Calculated properties

According to r2SCAN meta-GGA, an O atom (neighbours Ga at 1.82 Å (which has 4 O), Zn at 1.95 Å (4 O), In at 2.08 Å (5 O); 3.28 Å from the defect) at an O vacancy (charge +1; the missing O was bonded to 2 In, 1 Ga and 1 Zn; nearest metals Ga at 2.1 Å, In at 2.1 Å, Zn at 2.6 Å, In at 2.6 Å and Zn at 3.5 Å) in low-density amorphous InGaZnO4 (4.75 g/cm³) (remark: not checked against measurements; a learned potential made the glass; this form is never the stable one in HSE06) has an isotropic ¹⁷O hyperfine coupling of -59.5 MHz, a principal ¹⁷O hyperfine value (smallest in size) of -52.2 MHz, a principal ¹⁷O hyperfine value (middle in size) of -52.5 MHz and a principal ¹⁷O hyperfine value (largest in size) of -73.8 MHz.